According to DFT-r2SCAN, ordered NaBr₀.₂₅Cl₀.₇₅ (space group Pm3̄m) has an excess enthalpy over a mechanical mixture of Fm3̄m NaBr and Fm3̄m NaCl of 10.37 meV atom⁻¹.